{"compound": "bare Mo(110)", "system": "intact adsorbed benzotriazole, coverage 0.89 per nm²", "method": "r²SCAN on r²SCAN+rVV10 geometries", "post-adsorption work function φ [eV]": 3.73}
{"compound": "clean W(110)", "system": "reacted Si2H6 (split into 2 × SiH3 (on W)), surface concentration Γ = 0.88 nm⁻²", "method": "r²SCAN on r²SCAN+rVV10 geometries", "remark": "other products may be lower", "post-adsorption work function φ [eV]": 4.54}
{"compound": "Ru(0001), with a quarter layer of O in hcp hollows (2×2)", "system": "adsorbed product of the step RuCp2 → C10H9Ru* + H* (RuCp2 dissociates at a C-H bond of a ring), coverage 0.99 per nm²", "method": "r²SCAN on r²SCAN+rVV10 geometries", "remark": "the product may have lower forms", "post-adsorption work function φ [eV]": 3.98}
{"compound": "clean (110) surface of RuAl", "system": "intact adsorbed SiH2(NMe2)2, surface concentration Γ = 1.00 nm⁻²", "method": "r²SCAN on r²SCAN+rVV10 geometries", "remark": "at best metastable, as a reacted form is lower", "post-adsorption work function φ [eV]": 3.96}